Computed values

TlBiTe2 [No. 164]; HSE06; calculated direct gap E_g^dir: 0.60 eV
FeCrBr4 [No. 43]; r²SCAN+U+rVV10; density: 4.63 g/cm^3; E_hull (compound itself excluded from the hull): 44 meV per atom
LiMgOs2O8 [No. 65]; r2SCAN; atomic volume: 11 Å³/atom
LiNiMoCl6 [No. 17]; r²SCAN+U+rVV10; atomic volume: 22 Å³/atom
RbCrCl3 [No. 152]; r²SCAN+U; ΔE_f: -1.7 eV/atom
Hg3NbF6 [No. 162]; r²SCAN+rVV10; density: 8.20 g/cm^3; crystal binding energy relative to isolated atoms: 3.77 eV/atom; density of states at the Fermi energy: 0.08 per eV per atom
K2GeBr6 [No. 225]; rev-vdW-DF2; density: 3.82 g/cm^3
MgBe2F6 [No. 5]; HSE06; calculated band gap: 9.6 eV
Ta4W3 [I4/mmm]; PBEsol, Reuss's bound at 300 K; bulk modulus in the Reuss approximation at 300 K calculated with the PBEsol functional: 246.8 GPa
LiCaSb [No. 216]; r2SCAN; calculated band gap: 1.9 eV
SrNbS2 [C2/c]; r2SCAN; atomic volume: 21 Å³/atom
NaCu3HfSe4 [P-43m]; HSE06; atomic volume: 24 Å³/atom
Rh2BeAl [Cmmm]; r2SCAN; density: 8.43 g/cm^3; E_hull (compound itself excluded from the hull): 9 meV per atom; crystal binding energy relative to isolated atoms: 5.49 eV/atom; density of states at the Fermi energy: 0.23 per eV per atom
CsLiWO4 [No. 82]; PBE; density: 4.27 g/cm^3; E_hull (compound itself excluded from the hull): -53 meV per atom; crystal binding energy relative to isolated atoms: 5.61 eV/atom
NiMn2O4Br [No. 129]; PBE; density: 3.99 g/cm^3; crystal binding energy relative to isolated atoms: 4.46 eV/atom; density of states at the Fermi energy: 0.11 per eV per atom
Na3Ni4O8 [No. 12]; r²SCAN+U; ΔE_f: -1.3 eV/atom